First-principles data

Task: estimate the r²SCAN result for Z-phase TaCrN (biaxial ε_∥ = +1.5%, (001) plane).
Answer: lattice constant a 3.040 Å, lattice constant c 7.317 Å, density 12.13 g/cm³, mean distance to the nearest neighbour 2.099 Å, shortest distance from Ta to its first shell of neighbours 2.176 Å and longest distance from Ta to its first shell of neighbours 2.290 Å

Task: estimate the r²SCAN result for InGaP2 in P3m1 (-2.25% uniaxial strain along [1-100]).
Answer: lattice constant a 3.941 Å, lattice constant c 6.640 Å, density 4.514 g/cm³, mean distance to the nearest neighbour 2.401 Å, shortest distance from Ga to its first shell of neighbours 2.359 Å and longest distance from Ga to its first shell of neighbours 2.422 Å